HSE06 hybrid DFT predicts that Al on Ge's site next to Al on Ge's site in rutile GeO2 (P42/mnm) (charge -1, spin 1/2, about Cs symmetry, nucleus: Al with 6 O at 1.84 to 2.01 Å, part of the defect, 2.01 Å from the atom with the most spin) has a quadrupole coupling eQVzz/h of ²⁷Al of -4.72 MHz, a field-gradient asymmetry η of 0.86, a net spin on the atom (in its Voronoi cell) of -0.007 electrons, a net s spin on the atom (in its PAW sphere) of -0.002 electrons, a net p spin on the atom (in its PAW sphere) of -0.003 electrons and a net d spin on the atom (in its PAW sphere) of -0.002 electrons.
PBEsol on r²SCAN geometries gives the recoil ejection of HfCl from the surface of initially bare amorphous HfO2, then modified (O replaced by 2 Cl: 0.8 per nm²) (kick along the outward normal to the group HfCl as a whole with ligands that it shared with its neighbours, which has 5 Hf-O and 1 Cl-Hf bonds to the surface and whose Hf lies 1.50 Å below the highest atom, 1.19 nm² cell at 0 K) (remark: not checked against measurements; a learned potential made the glass) a frozen-atom removal energy (to take neutral HfCl far away with every atom frozen) of 20.64 eV.
r²SCAN+rVV10//rev-vdW-DF2 gives SiHCl3* → SiHCl2* + Cl* on the Si-terminated tetragonal MoSi2(112) surface with 4.0 PF3/nm² preadsorbed (supercell area of 1.24 nm²) (remark: the same calculation in rev-vdW-DF2 missed its lab check on clean surfaces' barriers; the layer has a lower arrangement that the search missed; the search may have missed a lower arrangement of the layer; any barrier to entering the layer is left out; only an estimate, as no saddle converged) an energy of the transition state relative to the gas-phase reactant of 0.21 eV.
r²SCAN+rVV10 gives the etch step (*Ge)GeCl3 + Cl(g) → *Ge• + GeCl4(g) (Cl• breaking the last Ge-Ge back bond; once the site has reacted with 2 HCl) on Ge(111) with one H bonded to every outermost Ge atom (1.25 nm² supercell) (remark: not checked against measurements; without the halogen atom's spin-orbit coupling) an adsorption energy before reaction (negative if bound) of -0.37 eV.
HSE06 on r²SCAN geometries predicts that an O atom (bonded to 3 Ga at 1.87 to 1.93 Å) (the highest in coupling of 3 such) in amorphous Ga2O3 (melt-quench model no. 8, without defects) (remark: such values missed their lab check; a learned potential made the glass) has a quadrupole coupling C_Q of ¹⁷O of 6.10 MHz.
r2SCAN meta-GGA gives arsenic on the indium site near the HfO2/InAs(001) interface (In-terminated InAs) (0.1 Å into the amorphous HfO2 from interface 2, the lower cation-terminated (001) face of InAs against HfO2, at a site bonded to 2 As + 3 O) (remark: one site in one model; shallow levels aren't counted; includes a wider rearrangement of the stack) a stable charge across the gap of InAs of 0.00 e.
PBEsol on r²SCAN geometries gives an extra Mo atom in amorphous GeSe (charge +3, Fermi level at mid-gap, mean over cells' lowest sites) (remark: not checked against measurements; a learned potential made the glass) a solution energy (against bulk Mo) of 1.11 eV and a solution energy (against a free Mo atom) of -6.01 eV.
DFT (PBEsol) predicts that a cluster of 3 antimony atoms on the molybdenum (110) surface with half a monolayer of oxygen ordered (2×1) in threefold hollow sites (lowest energy found, reactions with the surface allowed) (remark: the same calculation in r2SCAN+rVV10 missed its lab check; it reacts with the surface, and a lower structure may well be missing) has a binding energy per atom against isolated adatoms (positive if bound) of 0.44 eV and a binding energy per atom against free atoms (positive if bound) of 4.03 eV.
G₀W₀@r²SCAN + r²SCAN relaxation energies predicts that an I_C center in diamond (C) (remark: an unsure finite-size correction; the host's gap may be too narrow; not converged with the cell's size; not checked against measurements) has a transition level above valence band (+3/+2) of 1.08 eV and a transition level above valence band (+2/+1) of 2.18 eV.
DD-PBE0 on r²SCAN geometries predicts that a single interstitial Co atom in a-SrTiO3 (charge 0 e, most stable site in each amorphous cell, cell-averaged) (remark: not checked against measurements; a learned potential made the glass) has a solution energy (against a free Co atom) of -1.35 eV.
LC-ωPBE-D3(BJ)/SMD//B3LYP-D4 predicts that Si-N bond breaking by H3PO4(aq) in SiCN modeled as a SiF3-NHCH3 cluster (3 additional explicit water molecules, 1 M etchant, associative mechanism) (remark: this method missed its lab check) has a Gibbs energy of the reactant complex relative to the separated reactants (25 °C) of 31.8 kJ/mol, a Gibbs energy of the first intermediate relative to the separated reactants (adduct, 25 °C) of 10.3 kJ/mol, a Gibbs energy of the second transition state relative to the separated reactants (2 H transfers, 25 °C) of 12.6 kJ/mol, a Gibbs energy of the second intermediate relative to the separated reactants (adduct, 25 °C) of -48.6 kJ/mol, a Gibbs energy of the third transition state relative to the separated reactants (Si-O forms, 25 °C) of -33.5 kJ/mol and a Gibbs energy of the third intermediate relative to the separated reactants (adduct, 25 °C) of -68.1 kJ/mol.
LAK on r²SCAN geometries predicts that an O atom (bonded to 2 In and 2 Zn; 2.79 Å from the defect) at an O vacancy with one H 3.7 Å away (charge +1; as H on metal; the missing O was bonded to 3 In and 2 Zn; the metals nearest to the vacant site are Zn at 2.2 Å, In at 2.2 Å, In at 2.3 Å, In at 2.5 Å and Zn at 2.5 Å) in a-In–Ga–Zn–O with cation ratio In:Ga:Zn = 2:1:3 (remark: such values missed their lab check; a learned potential made the glass) has a quadrupole coupling C_Q of ¹⁷O of -3.15 MHz.
optB88-vdW//rev-vdW-DF2 gives the reaction Ru(EtCp)2* → Ru(EtCp)* + (EtCp)* on Al-terminated RuAl(100) precovered with 14.9 Al per nm² (supercell area of 1.61 nm²) (remark: the same calculation in rev-vdW-DF2 missed its lab check on clean surfaces' barriers; the barrier may be too high, as the path starts above the reactants' lowest state; the layer is metastable; the path may rise further; only an estimate, as no saddle converged) an activation barrier from the adsorbed reactant of 2.77 eV and an energy of the transition state relative to the gas-phase reactant of 1.65 eV.
HSE06 hybrid DFT predicts that a Fe_Ga-Cd_Ga pair in GaN (ground-state configuration in each charge state) (remark: not checked against measurements) has a relaxation volume (charge -1, Fermi level at the valence band top) of 9.5 Å³, a relaxation volume (charge -1, Fermi level at the conduction band bottom) of 3.4 Å³, a slope of the formation energy with tensile biaxial strain in the (001) plane (charge -1, Fermi level at the valence band top) of -170 meV/%, a slope of the formation energy with tensile strain under uniaxial stress along [100] (charge -1, Fermi level at the valence band top, minimum over orientations) of -58 meV/% and a slope of the formation energy with tensile strain under uniaxial stress along [100] (charge -1, Fermi level at the valence band top, maximum over orientations) of -56 meV/%.
HSE06 hybrid DFT gives a S_O-Hf_Si pair in α-quartz SiO2 (charge -1, spin 1/2, about C1 symmetry, nucleus: Si with 4 O at 1.60 to 1.62 Å, 4.89 Å from the atom with the most spin) (remark: this charge is never the stable one; the isotropic part lacks core polarization) an isotropic ²⁹Si hyperfine coupling a of -39.4 MHz and an axial ²⁹Si hyperfine coupling b (A∥ = a + 2b) of -1.75 MHz.
r2SCAN meta-GGA gives a Zn atom (bonded to 4 O; 3.37 Å from the defect) at interstitial H (charge -1; as a hydroxyl; nearest metals Zn at 2.4 Å, Zn at 2.4 Å, Zn at 2.4 Å, Zn at 2.6 Å and Zn at 2.7 Å) in non-crystalline In-Zn oxide of metal composition In:Zn = 1:5 (remark: not checked against measurements; a learned potential made the glass; metals trap two of the electrons, and in HSE06 such forms are almost never as stable as charge +1; includes a lasting rearrangement of the glass; without the cell's charged background, about 0.2 eV higher per unit of positive charge; with the core hole its sign may differ) an initial-state Zn 1s binding-energy shift (relative to its element's mean in the defect-free film) of 0.02 eV and an initial-state Zn 1s binding-energy shift (relative to the same atom without the defect) of 0.11 eV.